BaMnON (P4/nmm) / r2SCAN meta-GGA / E_form -1.7 eV atom⁻¹